amorphous SiO2 film surface with an areal OH density of 4.1/nm², MoOCl4 adsorbed on a full inhibitor layer of ethanol (bound by EtOH + OH* → C2H5O* + H2O; 3.4 per nm²), less one molecule per cell,, 1.45 nm² of surface per supercell by transition-state theory on rev-vdW-DF2//r2SCAN+rVV10 (remark: not checked against measurements; one patch of a glass that a learned potential made; the slab has a lower form; with estimated vibrations) → kB T² d ln k_des/dT for molecular desorption at 400 °C 0.87 eV, log10 of the first-order rate constant for molecular desorption in s⁻¹ at 250 °C 9.8, log10 of the first-order rate constant for molecular desorption in s⁻¹ at 400 °C 11.7, log10 of the first-order rate constant for molecular desorption in s⁻¹ at 550 °C 12.9